lithium beryllium arsenide LiBeAs in P6₃mc, (112̄0) slab, d_slab = 5.8 Å by PBEsol+D3(BJ) -> theoretical band gap Eg 0.65 eV
Sc₄Sb₄SeS₃ in I4mm by HSE (remark: doubtful: it includes the strain energy of another functional's geometry) -> E_form -1.21 eV per atom
V-Pt-Pd compound VPt₂Pd₆ in Fmmm, point defect Co_Pt, 1/6 substitution by PET-OMat-S (machine-learned potential) -> ΔE_sub 0.43 eV
lithium scandium telluride LiScTe₂ in Pnnm by r²SCAN -> average volume per atom 25.7 Å3/atom
Ca-Pd-In-Sn compound Ca₂Pd₄InSn, slab cut parallel to the (101̄0) plane, ca. 8 Å thick, outermost calcium exchanged for strontium by HSE -> work function φ 3.10 eV
Mg-Y-Al compound MgYAl₄ in P3̄m1, point defect Sn_Mg, 1/6 substitution by r²SCAN -> unit-cell edge length a 5.538 Å, lattice parameter c 8.741 Å, avg. dopant–NN distance (16 neighbors) 3.250 Å, relative variation of the volume per atom 0.622 %
rubidium potassium magnesium hydride RbKMgH₄ in I4mm, neutral point defect v_K, 63-atom simulation cell, with respect to the elemental phases by PBEsol+D3 (remark: doubtful: it includes the strain energy of another functional's geometry) -> energy of formation 3.50 eV
La₄BBrCl₄ in C2/m by HSE -> DOS within ~0.2 eV of EF 0.361 states/eV per atom
Hf2CoGe2 in Cmmm, Ni substituting for Co, 1 in 6 by HSE -> DOS within ~0.4 eV of EF 0.317 states/eV per atom
Sc-Pd-In compound Sc₃Pd₂In₄ in P6̄, neutral point defect Pd_Sc, 27-atom simulation cell, with respect to the elemental phases by HSE (remark: doubtful: it includes the strain energy of another functional's geometry) -> energy of formation 1.17 eV
Sr-Ag-In compound Sr₂Ag₂In in C2/c, (010) slab, d_slab = 6.1 Å by HSE -> theoretical band gap Eg 0.00 eV
CaMgMo2O8 in P422 by SCAN+rVV10 -> conduction-band effective mass 2.03 m_e